DFT results

Compound, Symmetry, Case, Functional, Remark, "Resistivity times mean free path, ρλ (along c) [10⁻¹⁶ Ω m²]"
tetragonal SrSc2In3, P4/mmm, -, r2SCAN, -, 43.05
rhombohedral Ca2Ag3Sn, R-3m, -, PBEsol, -, 12.07
tetragonal LaRuSn3, I4mm, -, r2SCAN, -, 15.29
Ta3Nb2Zn, P4/mmm, -, r2SCAN, -, 17.65
tetragonal Ta3W2, I4/mmm, -, PBEsol, -, 8.471
trigonal Sc2Au3Zn, P-3m1, -, r2SCAN, -, 9.809
Mg3AuCu2, P-3m1, -, PBEsol, -, 9.004
tetragonal Sr2P, I4_1/amd, -, r2SCAN, -, 56.27
trigonal La3P2S, P-3m1, -, r2SCAN, -, 30.30
tetragonal CaTi2Ir2, I4/mmm, -, r2SCAN, -, 13.51
tetragonal Zr2SiP3, P-4m2, -, r2SCAN, -, 74.89
Ta2CO, P3m1, -, r²SCAN+D3(BJ), -, 104.6
tetragonal RhPdAs, P4/nmm, -, PBEsol, -, 43.45
rutile-type IrO2, -, -, r2SCAN, -, 15.82
trigonal La3In2Ga, P-3m1, -, r2SCAN, -, 29.90
hexagonal TiVB4, P6/mmm, 1 + 1 superlattice, r2SCAN, -, 10.41
tetragonal Hf3Ru2Ni, P4/mmm, on the lattice of Hf3Ru2Ir, r2SCAN, -, 9.055
rhombohedral Hf2TaCN, R3m, -, r2SCAN, -, 19.11
Lu3As2S, P-3m1, on the lattice of Sc3As2S, r2SCAN, -, 24.17
tetragonal SrZn2, P4/nmm, -, PBEsol, doubtful: two programs disagree under PBEsol, 50.61
tetragonal BaCu2As2, P4/mmm, on the lattice of BaPd2As2, PBEsol, -, 11.97
tetragonal AgCuZn2, I-4m2, -, r2SCAN, -, 12.41
hexagonal Be, P6_3/mmc, -, WC, -, 23.62
TaV, P4/mmm, 3 + 3 superlattice, r2SCAN, -, 9.410
BaAgCuAs2, I-4m2, on the lattice of BaMgCuAs2, r2SCAN, -, 21.14
tetragonal CaCu2SiAs, I4mm, on the lattice of CaPd2SiAs, PBEsol, -, 19.56
BaSrAgZn, R3m, -, r2SCAN, -, 23.74
tetragonal LaMo2Si2N, I4/mmm, -, PBEsol, -, 84.76
tetragonal Ti3Pd2, I4/mmm, -, r2SCAN, -, 19.44
rhombohedral Y2Rh3Al, R-3m, -, r2SCAN, -, 11.00
tetragonal Ta2Mo3, I4/mmm, on the lattice of W2Mo3, PBEsol, -, 8.809
LaTiSiGe2, I-4m2, on the lattice of LaTiAlGe2, PBEsol, -, 13.52